Computed values

Q: What does transition-state theory on optB88-vdW//r²SCAN+rVV10 give for the reaction [C5H4N]* + Hf(NMe2)4 → NMe2* + [C5H4N]Hf(NMe2)3* (Hf(NMe2)4 = tetrakis(dimethylamido)hafnium) at a full inhibitor layer of pyridine (bound by pyridine → C5H4N* + ½ H2; 4.7 per nm²), less one molecule per cell, on bare Cu(111) surface (in-plane cell area 1.48 nm², pressure of the gas 10 Pa) (remark: not checked against measurements; from a constrained structure, not a true saddle; with estimated vibrations)?
A: The log10 of the rate constant from the adsorbed state in s⁻¹ at 250 °C is -7.4.